Simulation summary

With DFT-r2SCAN, we obtain for NiVNb₆ in #139 a C11 of 229 GPa, a C12 of 137 GPa, a C13 of 143 GPa, a C33 of 256 GPa, a C44 of 37.7 GPa and a C66 of 50.3 GPa.
Calculations on Cr4Fe in C2/m with DFT-r2SCAN yield a C46 of -4.5 GPa.